| crystal | symmetry | case | functional | remark | result | observed |
|---|---|---|---|---|---|---|
| Ge2Si3 | Cm | Mg on the Si site (next to 1 Ge and 3 Si), sublattice concentration 1/18 | LAK | doubtful: it includes the strain energy of another functional's geometry | substitutional energy 2.3 eV | - |
| GaAl2AsP2 | Imm2 | - | HSE06@PBE | - | calculated band-gap energy 2.1 eV | - |
| NbTaLi2O6 | R3 | neutral Nb on the Li site (site 1 of 2), simulation box of 40 atoms | DFT-PBE | - | net magnetic moment of the simulation cell (spin only) 1.999 Bohr magnetons | - |
| MgGe3O4 | Amm2 | - | rVV10 | - | mass per unit volume 4.178 g/cc; average nearest-neighbor distance 2.007 Å; a-axis length 4.052 Å; lattice parameter b 6.811 Å; unit cell dimension c 8.820 Å; avg. distance from Ge to its 4 NNs 2.107 Å | - |
| In3La | Pm-3m | (111) surface plane, slab thickness = 10.8 Å | DFT-PBEsol | - | WF 3.6 eV | - |
| chromium silicon tritelluride | - | Fe on the Cr site in a sheet, sublattice concentration 1/6 | MACE-MPA-0 (machine-learned potential) | - | substitutional energy 0.8 eV | - |
| 3R-MoSe2 | R3m | sheet, 3 layers | HSE06@PBE | doubtful | electron affinity 3.6 eV | - |
| BaCaHf2O6 | I-42m | - | DFT (LDA) | - | calculated band-gap energy 4.1 eV | - |
| KCoO2 | Cmme | Ca substituting for K, 1 in 8 | DFT-PBEsol | - | a-axis length 5.288 Å; lattice parameter b 5.287 Å; unit cell dimension c 7.729 Å; ⟨dNN⟩ (dopant site, 5-fold coordination) 2.379 Å; ΔV/V (per-atom volumes) -2.637 % | - |
| indium metal | I-43m | substitutional Mg dopant (site 1 of 4), sublattice concentration 1/29 | DFT (LDA) | doubtful: it includes the strain energy of another functional's geometry | substitutional energy -0.1 eV | - |
| D022 vanadium trialuminide | - | (100) surface plane, slab thickness = 3.8 Å | DFT-PBE | - | WF 4.4 eV | - |
| cubic indium monophosphide | F-43m | - | AM05 | doubtful: it includes the strain energy of another functional's geometry | formation energy -0.2 eV atom⁻¹ | formation enthalpy -88.7 kJ/mol, or -0.46 eV/atom (298 K) |
| GaAl2AsSb2 | Imm2 | (010) surface, 12.7 Å film | rSCAN | doubtful: it includes the strain energy of another functional's geometry | γ_surf 0.7 J m-2 | - |
| zinc telluride | - | (10-10)-oriented film, thickness ≈ 11 Å | PBE+D3 | - | electron affinity 3.2 eV | - |
| FeNiB2 | Pmc21 | - | DFT-PBE | - | D(E) averaged from about 0.4 eV below to about 0.4 eV above EF 0.401 states/eV per atom | - |
| ZrSSe | C2/m | sheet, 1 layer | LAK | - | ionization energy 6.3 eV | - |
| hexagonal trilithium phosphide | P63/mmc | Se on the P site, sublattice concentration 1/6 | DFT-PBE | doubtful: the moment doesn't fit the electron count, so bands are partly filled on this k-mesh | calculated maximum gap around the Fermi energy 0.547 eV; calculated occupied-unoccupied gap 0.000 eV | - |
| Ga4Al4SrBa | C2/m | - | DFT-PBE | - | avg. distance from Ga to its 4 NNs 2.668 Å; avg. distance from Al to its 4 NNs 2.685 Å | - |
| HgZn2SeTe2 | P3m1 | neutral Zn on the Hg site, relative to the pure elements, supercell of 24 atoms | PBE+D3 | doubtful: it includes the strain energy of another functional's geometry | E_form -1.0 eV | - |
| Pt2Mo-type Ni2V | - | - | DFT (LDA) | - | D(E) averaged from about 0.2 eV below to about 0.2 eV above EF 0.817 states/eV per atom; ⟨vF⟩ 3.661 10⁵ m/s | - |
| Al2CS | P3m1 | (11-20) surface plane, slab thickness = 8.6 Å | HSE06@PBE | - | calculated minimum vertical band gap 2.220 eV | - |
| carborundum | Ama2 | (100) surface plane, slab thickness = 8.6 Å | optB86b-vdW | doubtful: it includes the strain energy of another functional's geometry | γ_surf 0.4 J m-2 | SiC (hexagonal, P63mc): mean surface energy 3 J/m² |
| GaNiPdAs | Pmn21 | (100) surface plane, slab thickness = 7.0 Å | DFT-r2SCAN | - | D(E) averaged from about 0.2 eV below to about 0.2 eV above EF 0.481 states/eV per atom | - |
| MgZnO2 | P3m1 | (11-20) surface, 8.2 Å film | HSE06@PBE | - | calculated band-gap energy 3.8 eV | Mg0.5Zn0.5O (alloy): band gap 4.5 eV (film, metastable solid solution) |